Computed values

1. Cs₂CaBr₄ in I4/mmm: HSE06 calculated direct band gap 5.73 eV, calculated band gap with SOC 5.54 eV
2. C₁₅H₁₇N₃O₂S in P1̄: r2SCAN+rVV10 calculated direct band gap 1.51 eV